Relaxed structures from a DFT study of these cases:
- Fe on Ga's site with added H near the interface of amorphous SiO2 on amorphous InGaZnO4
- Fe on Ga's site near the interface of amorphous SiO2 on amorphous InGaZnO4

They can include metastable forms and reference structures, such as a clean host or a free molecule. Learned potentials proposed many of the starting structures, and made any amorphous part.

A periodic cell (FeGa19HIn20O150Si35Zn20, charge +2, net moment 4 μB), relaxed in r2SCAN:
246
Lattice="11 0 0 0 11 0 0 0 26.3236" pbc="T T T"
Si 9.331 10.085 0.134
O 4.777 10.281 0.071
O 7.641 9.972 0.238
O 6.765 1.902 0.36
O 9.801 0.55 0.466
O 1.59 7.488 0.498
Zn 8.883 2.153 0.556
O 4.697 3.733 0.569
Zn 0.482 5.81 0.587
Ga 6.297 0.18 0.714
O 2.211 2.506 0.758
O 2.122 10.417 0.81
In 5.433 5.788 0.879
O 9.569 6.031 0.988
O 6.639 7.476 1.148
O 10.035 9.043 1.192
In 8.627 7.581 1.856
Ga 0.962 8.742 1.863
Zn 3.054 3.888 1.977
O 9.123 3.256 2.134
In 1.915 1 2.195
O 1.126 4.751 2.191
O 6.055 10.848 2.489
O 4.35 5.42 2.666
Zn 4.637 9.413 2.659
Ga 10.759 3.625 2.835
O 2.771 8.475 2.813
O 0.053 7.483 3.064
O 0.769 10.261 3.142
O 6.073 2.877 3.194
O 3.522 10.966 3.344
O 0.515 2.042 3.359
Zn 7.917 2.471 3.354
O 3.211 2.585 3.489
O 8.203 8.574 3.64
Zn 3.734 7.016 3.72
Ga 5.601 4.547 3.78
Zn 7.44 10.311 3.786
O 7.062 5.666 3.873
Zn 0.881 5.923 3.883
In 5.047 1.257 3.99
Ga 2.28 9.832 4.133
O 8.594 0.851 4.174
O 5.189 8.272 4.239
O 10.435 4.524 4.488
In 10.671 0.637 4.66
In 10.02 8.188 4.726
Zn 6.896 7.452 4.828
O 2.49 6.161 4.947
Ga 2.595 2.229 5.194
In 8.476 4.952 5.271
O 6.227 10.954 5.256
O 1.755 0.611 5.456
O 4.848 4.635 5.471
O 7.337 3.207 5.662
O 2.714 9.047 5.697
O 10.566 9.858 5.722
O 8.662 6.962 5.803
Zn 5.076 9.38 5.928
O 4.31 1.924 5.958
O 0.27 7.019 6.061
In 7.854 1.185 6.258
O 10.024 1.879 6.332
O 1.894 3.59 6.31
Zn 10.882 3.65 6.309
Ga 3.217 4.996 6.275
Ga 1.982 7.538 6.479
Ga 5.714 3.553 6.751
O 6.272 8.019 6.891
O 9.461 4.801 7.239
In 2.065 10.5 7.274
O 3.272 6.482 7.401
Ga 10.059 6.647 7.44
O 8.193 10.555 7.515
Zn 10.049 9.832 7.574
O 4.302 10.196 7.553
Ga 4.57 1.021 7.682
O 6.231 1.905 7.671
O 6.535 4.943 7.809
O 4.003 3.943 7.909
Ga 7.559 8.845 7.923
Zn 5.348 6.658 7.985
O 1.622 8.596 8.117
O 9.266 8.123 8.249
O 2.775 1.309 8.261
Zn 10.35 1.643 8.279
Ga 2.373 3.099 8.412
O 0.329 10.985 8.435
Ga 8.068 4.172 8.552
O 0.516 6.144 8.671
O 8.578 2.374 8.834
O 0.536 3.244 8.751
In 2.361 7.037 9.402
Ga 6.789 1.652 9.511
O 4.481 7.63 9.496
O 5.045 0.77 9.649
Ga 10.888 4.751 9.641
O 6.893 9.168 9.629
In 4.799 9.653 9.738
Zn 4.779 4.203 9.825
O 9.051 5.064 9.839
Zn 0.811 9.618 9.908
O 6.5 3.384 10.2
O 3.047 3.119 10.266
H 9.361 2.409 10.444
O 2.733 10.099 10.443
O 3.507 5.629 10.62
In 3.017 1.119 10.67
O 6.403 6.121 10.779
O 10.238 10.413 10.843
In 8.241 9.923 10.966
O 7.456 0.875 11.07
O 1.367 8.051 11.069
Fe 8.054 5.862 11.284
O 9.662 2.424 11.389
O 0.56 4.954 11.361
Ga 4.804 6.851 11.356
Zn 2.415 4.328 11.648
O 9.115 7.149 11.825
Ga 10.602 0.869 11.926
O 4.777 8.713 11.932
O 1.319 1.507 12.027
In 7.423 2.752 12.12
In 0.249 6.951 12.433
O 3.773 0.403 12.506
O 8.309 4.629 12.477
Zn 10.361 3.974 12.596
In 2.739 9.248 12.594
O 5.488 2.569 12.906
O 7.584 9.48 12.883
O 4.561 6.233 13.126
O 9.876 0.05 13.466
Si 4.806 1.166 13.471
O 2.12 7.203 13.507
Ga 5.721 9.158 13.531
O 2.793 4.458 13.563
Zn 8.511 7.903 13.614
O 10.416 8.43 13.741
O 10.534 5.526 13.791
O 5.93 0.085 13.877
Zn 7.881 0.172 13.939
Si 3.167 6.058 13.915
O 1.328 10.314 13.852
O 10.782 2.606 13.957
In 1.738 1.55 14.123
O 8.167 2.098 14.054
Si 10.792 9.906 14.229
O 6.558 7.696 14.339
In 4.75 3.854 14.498
O 4.024 9.242 14.5
O 3.876 1.87 14.626
Si 9.477 2.54 14.944
O 6.332 4.989 14.999
Si 9.781 5.473 15.206
O 8.505 6.504 15.207
Si 6.833 6.454 15.363
O 9.204 4.011 15.539
O 3.492 5.886 15.534
O 10.324 10.025 15.781
O 1.574 1.798 16.11
Si 3.998 9.616 16.096
O 9.711 1.551 16.192
O 10.861 5.91 16.292
O 5.338 10.461 16.384
O 7.844 10.839 16.41
O 2.712 10.462 16.562
Si 9.457 0.041 16.694
O 4.314 3.799 16.778
O 6.464 6.942 16.862
Si 3.478 5.223 17.029
O 4.16 8.306 17.013
Si 6.455 0.215 17.222
Si 2.283 0.902 17.222
O 6.127 1.817 17.18
O 1.986 4.935 17.541
Si 0.488 5.571 17.714
Si 4.829 2.584 17.81
Si 5.231 7.394 17.809
O 3.611 1.555 17.92
O 4.338 6.057 18.104
O 9.803 10.782 18.232
O 0.587 7.018 18.407
O 1.261 0.684 18.451
O 10.548 4.557 18.539
O 6.513 10.695 18.75
O 5.866 8.14 19.107
Si 10.825 0.648 19.167
O 5.273 3.252 19.206
O 10.062 2.067 19.298
O 2.639 8.095 19.656
Si 10.331 3.568 19.799
Si 1.204 7.37 19.838
Si 5.932 9.62 19.823
O 4.398 9.953 20.233
O 3.125 3.953 20.441
Si 4.72 3.893 20.589
O 1.407 5.997 20.645
O 0.227 8.37 20.637
O 0.056 10.991 20.612
O 0.665 3.485 20.688
O 9.121 4.12 20.741
O 5.226 5.418 20.807
Si 3.378 8.879 20.87
Si 1.794 4.518 21.132
O 6.764 9.71 21.198
Si 0.631 9.729 21.432
O 2.24 9.706 21.672
O 4.123 7.735 21.769
O 5.114 2.998 21.87
Si 5.032 6.425 22.063
Si 8.875 3.958 22.332
O 6.522 6.91 22.413
O 7.625 2.991 22.599
O 1.945 4.614 22.727
Si 6.821 10.336 22.718
O 6.127 0.8 22.787
Si 6.162 2.398 22.943
O 8.943 8.013 22.851
O 10.941 9.744 22.873
O 10.24 3.437 23.015
O 8.409 10.579 23.012
O 8.574 5.39 23.097
Si 7.881 6.876 23.243
O 4.383 5.549 23.292
Si 9.474 9.446 23.433
O 6.171 9.361 23.814
Si 2.948 5.047 23.9
O 5.748 2.837 24.46
Si 10.637 3.442 24.59
O 2.381 6.358 24.68
O 3.019 3.715 24.838
O 7.597 6.943 24.848
O 0.793 2.347 24.851
O 9.642 9.404 25.028
O 2.865 9.09 25.058
O 3.042 0.928 25.152
O 10.963 4.929 25.193
O 9.188 3.171 25.311
Si 2.3 2.375 25.457
In 8.748 5.267 25.609
In 6.209 8.465 25.627
Si 2.781 7.573 25.676
Si 3.178 10.467 25.895
Si 5.969 3.203 26.026
O 4.335 7.268 26.147
O 6.892 4.55 26.215

A periodic cell (FeGa19HIn20O150Si35Zn20, charge +3, net moment 1 μB), relaxed in r2SCAN:
246
Lattice="11 0 0 0 11 0 0 0 26.3236" pbc="T T T"
Si 9.333 10.086 0.129
O 4.75 10.28 0.118
O 7.642 9.978 0.244
O 6.768 1.908 0.377
O 9.815 0.546 0.476
Zn 8.903 2.149 0.497
O 1.6 7.482 0.5
O 4.694 3.734 0.576
Zn 0.485 5.815 0.565
Ga 6.292 0.181 0.708
O 2.192 2.509 0.752
O 2.083 10.398 0.805
In 5.437 5.794 0.882
O 9.576 6.032 0.993
O 6.649 7.481 1.151
O 10.04 9.043 1.185
Ga 0.965 8.762 1.84
In 8.636 7.586 1.858
Zn 3.066 3.888 1.961
O 9.166 3.259 2.082
In 1.881 1 2.173
O 1.139 4.766 2.191
O 6.057 10.881 2.494
Zn 4.626 9.448 2.624
O 4.364 5.437 2.678
Ga 10.775 3.642 2.83
O 2.772 8.495 2.81
O 0.063 7.504 3.066
Zn 7.939 2.45 3.24
O 0.758 10.278 3.15
O 3.504 0 3.326
O 6.113 2.904 3.253
O 0.541 2.072 3.387
O 3.243 2.632 3.504
O 8.214 8.593 3.647
Zn 3.748 7.043 3.708
Ga 5.608 4.577 3.799
Zn 7.437 10.328 3.781
O 7.072 5.696 3.887
Zn 0.905 5.945 3.855
In 5.037 1.283 3.981
Ga 2.281 9.846 4.121
O 8.594 0.882 4.166
O 5.191 8.314 4.225
O 10.436 4.54 4.496
In 10.67 0.659 4.668
In 10.035 8.21 4.723
Zn 6.898 7.484 4.818
O 2.495 6.195 4.95
Ga 2.593 2.254 5.186
In 8.486 4.974 5.269
O 6.223 10.99 5.253
O 1.751 0.643 5.466
O 4.865 4.687 5.499
O 2.719 9.081 5.699
O 10.578 9.879 5.732
O 7.346 3.277 5.78
O 8.682 6.977 5.821
Zn 5.069 9.418 5.914
O 4.31 1.954 5.97
O 0.279 7.048 6.081
In 7.833 1.223 6.234
O 10.009 1.907 6.346
O 1.887 3.612 6.322
Zn 10.87 3.669 6.309
Ga 3.211 5.018 6.266
Ga 1.992 7.567 6.474
Ga 5.704 3.586 6.781
O 6.274 8.051 6.87
O 9.458 4.847 7.313
In 2.05 10.526 7.268
O 3.271 6.499 7.411
Ga 10.046 6.704 7.438
O 8.189 10.599 7.496
Zn 10.035 9.873 7.573
O 4.307 10.225 7.562
Ga 4.559 1.053 7.688
O 6.223 1.93 7.71
O 3.985 3.946 7.904
O 6.489 4.966 7.919
Ga 7.548 8.894 7.906
Zn 5.339 6.701 7.952
O 1.643 8.622 8.132
O 2.761 1.317 8.273
Zn 10.321 1.657 8.289
O 9.25 8.167 8.265
O 0.321 0.009 8.449
Ga 2.352 3.104 8.393
Ga 8.071 4.201 8.551
O 0.495 6.201 8.711
O 0.518 3.266 8.761
O 8.587 2.431 8.902
In 2.382 7.052 9.397
Ga 6.777 1.69 9.537
O 4.504 7.659 9.5
Ga 10.914 4.779 9.647
O 6.871 9.231 9.601
O 5.016 0.815 9.688
In 4.785 9.698 9.723
Zn 4.781 4.161 9.774
O 9.037 5.071 9.946
Zn 0.806 9.616 9.901
O 3.032 3.125 10.254
O 6.496 3.418 10.274
H 9.37 2.486 10.516
O 2.718 10.105 10.469
O 3.615 5.633 10.594
In 2.984 1.13 10.685
O 6.593 6.424 10.778
O 10.218 10.401 10.838
In 8.215 9.918 10.967
O 7.463 0.878 11.065
O 1.376 8.03 11.08
Fe 8.053 5.812 11.276
Ga 4.831 6.913 11.338
O 0.649 4.947 11.351
O 9.635 2.466 11.476
Zn 2.544 4.358 11.646
O 9.044 7.1 11.771
Ga 10.566 0.841 11.934
O 4.78 8.758 11.923
O 1.266 1.526 12.035
In 7.412 2.696 12.172
In 0.281 6.899 12.44
O 8.056 4.717 12.486
O 3.675 0.438 12.579
Zn 10.72 3.81 12.624
In 2.736 9.223 12.596
O 5.472 2.547 12.938
O 7.579 9.444 12.882
O 4.594 6.307 13.096
O 9.848 0.003 13.464
Si 4.791 1.148 13.502
O 2.126 7.168 13.527
Ga 5.715 9.129 13.542
O 2.868 4.467 13.553
Zn 8.477 7.861 13.609
O 10.445 5.437 13.695
O 10.385 8.373 13.684
O 5.921 0.054 13.833
O 1.296 10.249 13.84
Si 3.23 6.066 13.919
Zn 7.866 0.117 14.012
O 10.828 2.525 14.028
In 1.78 1.423 14.138
O 8.183 2.055 14.069
Si 10.757 9.847 14.21
O 6.564 7.691 14.386
O 4.018 9.211 14.502
In 4.756 3.798 14.581
O 3.904 1.831 14.7
Si 9.49 2.488 14.971
O 6.341 4.968 14.973
Si 9.778 5.416 15.168
O 8.517 6.463 15.188
Si 6.845 6.423 15.38
O 9.203 3.966 15.536
O 3.559 5.866 15.533
O 10.284 9.948 15.76
O 1.577 1.722 16.112
Si 4.013 9.581 16.103
O 9.717 1.492 16.207
O 10.909 5.849 16.202
O 5.337 10.464 16.353
O 7.836 10.808 16.389
O 2.717 10.403 16.58
Si 9.452 10.981 16.697
O 4.322 3.778 16.808
O 6.504 6.874 16.892
Si 3.499 5.216 17.044
O 4.227 8.275 17.01
Si 6.45 0.193 17.22
Si 2.288 0.845 17.241
O 6.13 1.797 17.191
O 1.998 4.941 17.518
Si 0.486 5.548 17.666
Si 4.829 2.549 17.838
Si 5.275 7.357 17.832
O 3.613 1.515 17.927
O 4.358 6.038 18.125
O 9.805 10.73 18.231
O 0.544 7 18.357
O 1.261 0.629 18.461
O 10.55 4.523 18.48
O 6.513 10.656 18.736
O 5.905 8.105 19.125
Si 10.816 0.619 19.164
O 5.266 3.213 19.232
O 10.063 2.046 19.256
O 2.602 8.064 19.612
Si 10.335 3.548 19.758
Si 1.156 7.359 19.795
Si 5.928 9.595 19.827
O 4.379 9.91 20.184
O 3.127 4.001 20.432
O 0.673 3.467 20.644
Si 4.717 3.886 20.603
O 1.34 5.989 20.615
O 0.19 8.374 20.585
O 0.029 10.99 20.621
O 9.126 4.104 20.698
O 5.272 5.395 20.811
Si 3.351 8.844 20.824
Si 1.772 4.525 21.112
O 6.737 9.717 21.209
Si 0.611 9.711 21.412
O 2.222 9.675 21.632
O 4.098 7.701 21.722
O 5.076 2.989 21.893
Si 5.027 6.414 22.05
Si 8.867 3.959 22.291
O 6.496 6.936 22.431
O 7.61 3 22.561
O 1.92 4.624 22.71
Si 6.814 10.344 22.728
O 6.125 0.808 22.801
O 8.928 8.014 22.845
Si 6.157 2.406 22.944
O 10.938 9.714 22.861
O 10.235 3.446 22.981
O 8.562 5.392 23.048
O 8.406 10.579 23.006
Si 7.873 6.869 23.228
O 4.368 5.538 23.273
Si 9.468 9.441 23.425
O 6.162 9.383 23.835
Si 2.935 5.038 23.883
O 5.765 2.85 24.468
Si 10.625 3.45 24.555
O 2.381 6.344 24.685
O 0.775 2.35 24.839
O 3.009 3.702 24.821
O 7.601 6.926 24.84
O 9.635 9.408 25.022
O 2.867 9.082 25.059
O 3.021 0.918 25.163
O 10.948 4.931 25.18
O 9.167 3.178 25.264
Si 2.282 2.371 25.446
In 8.748 5.269 25.612
In 6.223 8.453 25.622
Si 2.787 7.563 25.672
Si 3.16 10.457 25.901
Si 5.972 3.208 26.035
O 4.343 7.264 26.143
O 6.898 4.551 26.245

A periodic cell (FeGa19HIn20O150Si35Zn20, charge +1, net moment 5 μB), relaxed in r2SCAN:
246
Lattice="11 0 0 0 11 0 0 0 26.3236" pbc="T T T"
Si 9.329 10.083 0.126
O 4.791 10.294 0.055
O 7.639 9.972 0.226
O 6.764 1.905 0.347
O 9.789 0.556 0.428
O 1.589 7.498 0.503
Zn 8.878 2.159 0.593
O 4.697 3.741 0.556
Zn 0.487 5.811 0.599
Ga 6.305 0.186 0.719
O 2.228 2.518 0.762
O 2.143 10.441 0.817
In 5.437 5.787 0.883
O 9.573 6.038 0.986
O 6.653 7.468 1.15
O 10.033 9.053 1.194
In 8.642 7.58 1.878
Ga 0.966 8.742 1.885
Zn 3.05 3.898 2
In 1.947 1.014 2.212
O 9.103 3.257 2.162
O 1.123 4.754 2.195
O 6.075 10.836 2.488
O 4.36 5.417 2.667
Zn 4.662 9.405 2.686
Ga 10.749 3.63 2.843
O 2.78 8.476 2.816
O 0.042 7.487 3.069
O 0.79 10.264 3.146
O 6.063 2.873 3.163
O 0.505 2.037 3.33
Zn 7.917 2.504 3.441
O 3.551 10.961 3.35
O 3.209 2.573 3.495
Zn 3.737 7.013 3.728
O 8.206 8.567 3.653
Ga 5.615 4.54 3.783
Zn 7.461 10.313 3.798
O 7.078 5.653 3.899
Zn 0.867 5.926 3.91
In 5.074 1.253 4.006
Ga 2.3 9.838 4.141
O 8.612 0.845 4.186
O 5.2 8.256 4.247
O 10.43 4.535 4.484
In 10.694 0.641 4.66
In 10.019 8.189 4.75
O 2.496 6.155 4.939
Zn 6.903 7.436 4.854
Ga 2.628 2.235 5.222
In 8.469 4.942 5.342
O 6.242 10.94 5.258
O 1.788 0.611 5.455
O 4.855 4.615 5.465
O 7.344 3.164 5.598
O 2.728 9.042 5.696
O 10.56 9.869 5.728
O 8.665 6.962 5.822
Zn 5.099 9.367 5.942
O 4.344 1.929 5.974
O 0.277 7.014 6.056
In 7.903 1.177 6.282
O 10.073 1.893 6.312
O 1.926 3.601 6.306
Zn 10.921 3.675 6.303
Ga 3.236 5.005 6.281
Ga 1.984 7.541 6.484
Ga 5.721 3.529 6.753
O 6.282 8.002 6.906
O 9.507 4.775 7.241
In 2.114 10.507 7.283
O 3.274 6.489 7.394
Ga 10.068 6.625 7.452
O 8.193 10.537 7.533
Zn 10.066 9.843 7.595
O 4.318 10.193 7.551
Ga 4.621 1.007 7.709
O 6.28 1.879 7.663
O 6.599 4.926 7.743
O 4.061 3.98 7.935
Ga 7.575 8.822 7.945
Zn 5.368 6.637 8.025
O 1.624 8.605 8.105
O 9.293 8.122 8.246
O 2.833 1.332 8.287
Zn 10.447 1.674 8.256
O 0.375 10.999 8.412
Ga 2.468 3.133 8.486
Ga 8.005 4.079 8.655
O 0.522 6.148 8.666
O 8.649 2.297 8.778
O 0.624 3.254 8.789
In 2.351 7.053 9.406
Ga 6.899 1.508 9.505
O 4.465 7.621 9.494
O 5.117 0.721 9.649
Ga 10.876 4.749 9.625
O 6.921 9.105 9.658
O 9.048 5.08 9.799
In 4.836 9.618 9.772
Zn 4.918 4.286 9.919
Zn 0.848 9.637 9.891
O 6.637 3.299 10.085
O 3.171 3.136 10.319
H 9.4 2.338 10.38
O 2.772 10.101 10.431
In 3.067 1.121 10.679
O 3.395 5.672 10.658
O 6.206 5.886 10.749
O 10.282 10.372 10.827
In 8.345 9.666 11.046
O 7.557 0.751 11.075
O 1.353 8.086 11.062
Fe 8.004 5.872 11.222
O 9.725 2.396 11.314
O 0.495 4.986 11.356
Ga 4.758 6.796 11.395
Zn 2.337 4.327 11.631
O 8.982 7.419 11.705
Ga 10.626 0.849 11.876
O 1.343 1.518 12.001
O 4.755 8.638 11.981
In 7.499 2.691 12.078
In 0.139 7.018 12.356
O 3.809 0.38 12.495
O 8.308 4.539 12.461
Zn 10.258 4.025 12.583
In 2.716 9.24 12.601
O 5.519 2.562 12.811
O 7.546 9.494 12.971
O 4.484 6.046 13.17
O 9.889 0.072 13.429
Si 4.816 1.194 13.447
O 2.076 7.192 13.459
O 2.627 4.411 13.573
Zn 8.486 7.886 13.623
Ga 5.702 9.172 13.567
O 10.458 5.623 13.759
O 10.4 8.457 13.755
O 1.333 10.341 13.841
O 5.905 0.116 13.931
Zn 7.872 0.19 13.899
O 10.763 2.658 13.943
Si 3.034 5.998 13.922
In 1.731 1.664 14.091
O 8.157 2.083 14.075
Si 10.795 9.939 14.212
In 4.785 3.951 14.318
O 6.488 7.636 14.307
O 3.878 1.972 14.546
O 4.006 9.244 14.517
Si 9.464 2.565 14.936
O 6.319 4.981 15.1
Si 9.754 5.507 15.192
O 8.481 6.545 15.253
Si 6.806 6.465 15.388
O 9.184 4.042 15.521
O 3.373 5.882 15.538
O 10.325 10.075 15.766
O 1.582 1.831 16.088
Si 3.972 9.622 16.107
O 9.709 1.591 16.202
O 10.865 5.894 16.273
O 5.329 10.435 16.418
O 7.841 10.852 16.432
O 2.694 10.486 16.561
Si 9.451 0.076 16.683
O 4.293 3.799 16.759
O 6.432 7.004 16.871
Si 3.443 5.197 17.015
O 4.093 8.312 17.03
Si 6.448 0.217 17.229
Si 2.275 0.932 17.204
O 6.118 1.816 17.18
O 1.963 4.901 17.574
Si 0.475 5.56 17.704
Si 4.819 2.601 17.78
Si 5.178 7.403 17.81
O 3.606 1.564 17.913
O 4.306 6.051 18.083
O 9.805 10.802 18.222
O 1.251 0.732 18.438
O 0.583 7.014 18.393
O 10.511 4.574 18.544
O 6.505 10.7 18.763
O 5.807 8.146 19.119
Si 10.82 0.666 19.156
O 5.26 3.261 19.188
O 10.047 2.078 19.316
O 2.631 8.117 19.645
Si 10.313 3.583 19.802
Si 1.203 7.377 19.818
Si 5.909 9.628 19.826
O 4.382 9.978 20.255
O 3.118 3.936 20.462
Si 4.716 3.892 20.574
O 1.428 6.012 20.635
O 0.218 8.37 20.618
O 0.06 10.995 20.596
O 0.65 3.511 20.688
O 9.107 4.126 20.756
O 5.207 5.423 20.793
Si 3.367 8.888 20.869
Si 1.79 4.531 21.131
O 6.748 9.701 21.2
Si 0.617 9.728 21.418
O 2.223 9.699 21.678
O 4.113 7.74 21.762
O 5.134 3.003 21.854
Si 5.02 6.427 22.051
Si 8.872 3.951 22.346
O 6.514 6.899 22.406
O 7.634 2.971 22.616
O 1.925 4.639 22.729
Si 6.804 10.326 22.719
O 6.114 0.794 22.787
O 8.931 8.003 22.845
Si 6.16 2.392 22.941
O 10.919 9.742 22.855
O 10.238 3.436 23.031
O 8.392 10.569 23.017
O 8.562 5.383 23.11
Si 7.867 6.87 23.244
O 4.372 5.553 23.281
Si 9.46 9.436 23.43
O 6.157 9.349 23.811
Si 2.937 5.06 23.899
O 5.737 2.838 24.452
Si 10.639 3.446 24.607
O 2.384 6.374 24.684
O 3.014 3.726 24.831
O 7.586 6.945 24.848
O 0.798 2.352 24.861
O 9.64 9.387 25.023
O 3.05 0.941 25.148
O 2.868 9.102 25.066
O 10.97 4.937 25.196
O 9.197 3.177 25.337
Si 2.307 2.385 25.463
In 8.748 5.273 25.614
In 6.208 8.471 25.637
Si 2.783 7.586 25.686
Si 3.189 10.482 25.898
Si 5.967 3.205 26.018
O 6.891 4.553 26.2
O 4.336 7.276 26.157

A periodic cell (FeGa19HIn20O150Si35Zn20, charge +2, net moment 2 μB), relaxed in r2SCAN:
246
Lattice="11 0 0 0 11 0 0 0 26.3236" pbc="T T T"
Si 9.334 10.082 0.133
O 4.778 10.284 0.077
O 7.644 9.973 0.238
O 6.77 1.905 0.364
O 9.807 0.548 0.461
Zn 8.894 2.153 0.544
O 1.596 7.488 0.498
O 4.7 3.733 0.572
Zn 0.486 5.812 0.587
Ga 6.302 0.182 0.714
O 2.212 2.505 0.756
O 2.122 10.414 0.807
In 5.439 5.79 0.884
O 9.572 6.033 0.987
O 6.644 7.479 1.151
O 10.04 9.043 1.191
In 8.632 7.583 1.859
Ga 0.972 8.745 1.862
Zn 3.065 3.886 1.974
O 9.145 3.259 2.121
In 1.922 0.998 2.192
O 1.139 4.754 2.19
O 6.066 10.855 2.49
O 4.366 5.42 2.674
Zn 4.646 9.418 2.656
Ga 10.777 3.625 2.834
O 2.781 8.477 2.814
O 0.065 7.482 3.062
O 0.778 10.261 3.141
O 6.096 2.881 3.211
Zn 7.936 2.461 3.324
O 3.53 10.97 3.339
O 0.529 2.042 3.362
O 3.227 2.59 3.488
O 8.217 8.581 3.642
Zn 3.75 7.022 3.719
Ga 5.62 4.553 3.789
Zn 7.448 10.314 3.79
O 7.081 5.672 3.871
Zn 0.898 5.926 3.884
In 5.056 1.26 3.992
Ga 2.29 9.835 4.134
O 8.605 0.857 4.173
O 5.204 8.279 4.233
O 10.453 4.521 4.491
In 10.681 0.637 4.664
In 10.036 8.19 4.724
Zn 6.91 7.457 4.83
O 2.508 6.163 4.947
Ga 2.609 2.228 5.192
In 8.498 4.957 5.264
O 6.237 10.961 5.256
O 1.767 0.611 5.453
O 4.876 4.646 5.484
O 7.355 3.23 5.7
O 2.737 9.049 5.695
O 10.607 9.853 5.721
O 8.681 6.963 5.8
Zn 5.084 9.386 5.927
O 4.318 1.921 5.956
O 0.29 7.018 6.059
In 7.86 1.199 6.257
O 10.036 1.883 6.332
O 1.914 3.594 6.307
Zn 10.9 3.648 6.318
Ga 3.237 4.999 6.273
Ga 2.001 7.54 6.479
Ga 5.738 3.574 6.777
O 6.286 8.02 6.878
O 9.48 4.813 7.248
In 2.076 10.499 7.273
O 3.297 6.484 7.402
Ga 10.086 6.654 7.443
O 8.218 10.547 7.471
Zn 10.065 9.829 7.567
O 4.317 10.2 7.558
Ga 4.578 1.026 7.683
O 6.237 1.911 7.682
O 4.019 3.938 7.91
O 6.554 4.958 7.854
Ga 7.571 8.854 7.91
Zn 5.355 6.679 7.984
O 1.639 8.594 8.113
O 9.277 8.122 8.246
O 2.782 1.305 8.255
Zn 10.351 1.632 8.28
Ga 2.385 3.092 8.396
O 0.339 10.983 8.435
Ga 8.111 4.175 8.541
O 0.549 3.237 8.723
O 0.555 6.14 8.663
O 8.581 2.374 8.829
In 2.393 7.041 9.406
Ga 6.788 1.667 9.525
O 4.5 7.636 9.509
Ga 10.952 4.741 9.64
O 6.89 9.21 9.598
O 5.037 0.791 9.66
In 4.8 9.667 9.748
Zn 4.771 4.171 9.83
O 9.121 5.024 9.861
Zn 0.814 9.607 9.903
O 6.507 3.41 10.224
O 3.031 3.121 10.261
H 9.364 2.404 10.443
O 2.728 10.1 10.439
O 3.57 5.622 10.63
In 3.003 1.119 10.676
O 10.233 10.383 10.834
O 6.5 6.345 10.965
In 8.238 9.879 10.977
O 7.464 0.862 11.062
O 1.374 8.036 11.06
Fe 8.084 5.78 11.217
O 9.675 2.404 11.383
O 0.592 4.947 11.364
Ga 4.803 6.886 11.402
Zn 2.448 4.342 11.66
O 9.063 7.169 11.749
Ga 10.592 0.842 11.911
O 4.748 8.746 11.945
O 1.305 1.487 12.025
In 7.42 2.716 12.141
O 8.335 4.585 12.411
In 0.2 6.951 12.399
O 3.747 0.412 12.52
Zn 10.382 3.952 12.585
In 2.714 9.24 12.606
O 5.473 2.571 12.908
O 7.555 9.483 12.89
O 4.52 6.27 13.158
O 9.857 0.042 13.454
Si 4.788 1.172 13.481
O 2.068 7.203 13.515
Zn 8.46 7.852 13.543
Ga 5.701 9.167 13.546
O 2.782 4.466 13.576
O 10.37 8.419 13.708
O 10.508 5.523 13.768
O 5.911 0.093 13.887
Si 3.126 6.073 13.938
O 1.299 10.294 13.853
Zn 7.867 0.156 13.957
O 10.78 2.598 13.961
In 1.723 1.527 14.123
O 8.16 2.083 14.066
Si 10.758 9.886 14.214
O 6.536 7.701 14.35
In 4.728 3.861 14.502
O 4.003 9.243 14.512
O 3.859 1.879 14.634
Si 9.475 2.532 14.947
O 6.315 4.99 14.987
Si 9.768 5.47 15.191
O 8.489 6.496 15.194
Si 6.819 6.454 15.361
O 9.196 4.006 15.532
O 3.452 5.898 15.554
O 10.291 10.006 15.768
O 1.559 1.785 16.108
Si 3.984 9.613 16.108
O 9.71 1.541 16.193
O 10.854 5.9 16.275
O 5.322 10.465 16.39
O 7.829 10.842 16.411
O 2.696 10.454 16.578
Si 9.445 0.032 16.689
O 4.298 3.805 16.783
O 6.454 6.927 16.867
Si 3.457 5.226 17.043
O 4.157 8.304 17.023
Si 6.442 0.218 17.225
Si 2.269 0.899 17.227
O 6.114 1.82 17.183
O 1.968 4.931 17.559
Si 0.467 5.566 17.707
Si 4.815 2.586 17.811
Si 5.226 7.386 17.815
O 3.598 1.556 17.92
O 4.324 6.056 18.116
O 9.799 10.774 18.226
O 0.559 7.014 18.403
O 1.25 0.69 18.459
O 10.523 4.552 18.528
O 6.504 10.694 18.752
O 5.865 8.134 19.11
Si 10.81 0.646 19.165
O 5.26 3.249 19.209
O 10.043 2.063 19.297
O 2.618 8.089 19.648
Si 10.318 3.566 19.792
Si 1.181 7.368 19.831
Si 5.922 9.617 19.823
O 4.384 9.945 20.222
O 3.119 3.968 20.449
Si 4.714 3.895 20.591
O 1.382 5.999 20.647
O 0.208 8.373 20.629
O 0.039 10.992 20.612
O 0.658 3.484 20.674
O 9.113 4.12 20.739
O 5.234 5.416 20.805
Si 3.363 8.872 20.858
Si 1.779 4.522 21.13
O 6.749 9.711 21.2
Si 0.618 9.728 21.427
O 2.228 9.701 21.663
O 4.111 7.729 21.757
O 5.107 2.999 21.873
Si 5.026 6.425 22.057
Si 8.87 3.958 22.329
O 6.51 6.915 22.421
O 7.621 2.99 22.6
O 1.927 4.615 22.728
Si 6.812 10.336 22.72
O 6.121 0.802 22.789
O 8.935 8.012 22.849
Si 6.157 2.399 22.944
O 10.933 9.742 22.87
O 10.238 3.441 23.01
O 8.4 10.578 23.013
O 8.567 5.391 23.095
Si 7.874 6.875 23.242
O 4.372 5.545 23.282
Si 9.467 9.444 23.431
O 6.163 9.365 23.818
Si 2.94 5.045 23.895
O 5.747 2.837 24.463
Si 10.637 3.446 24.584
O 2.382 6.356 24.682
O 0.791 2.348 24.849
O 3.018 3.712 24.834
O 7.596 6.943 24.849
O 9.639 9.399 25.026
O 2.872 9.088 25.057
O 3.04 0.926 25.151
O 10.963 4.931 25.192
O 9.186 3.175 25.302
Si 2.298 2.373 25.454
In 8.75 5.27 25.609
In 6.211 8.465 25.628
Si 2.786 7.571 25.676
Si 3.18 10.466 25.894
Si 5.971 3.204 26.027
O 4.34 7.265 26.147
O 6.894 4.552 26.218
